Compound; Symmetry; Functional; Result
RbAu; Pm-3m; r²SCAN; magnetic moment per atom 0.00 μ_B/atom
Ca6Pd3RhO12; P-1; r²SCAN; bulk modulus B0 115 GPa